Simulation summary

Formula  System  Method  r_Co–C (bond cleaved in the reaction) [Å]  Mayer bond order (MBO) of the Co–C bond cleaved during the reaction  r_H–O (bond cleaved in the reaction) [Å]  Mayer bond order (MBO) of the H–O bond cleaved during the reaction  Co-O internuclear distance for the bond formed in going from reactants to products [Å]  MBO of the Co–O bond that forms in the reaction
product complex of the gas-phase protolysis Co(EtCp)2 + CH3OH → Co(CH3O)(EtCp) + EtCpH  doublet; EtCpH: 1-ethylcyclopentadiene  ωB97X-D3(BJ)  2.10  1.08  4.53  0.00  1.80  0.91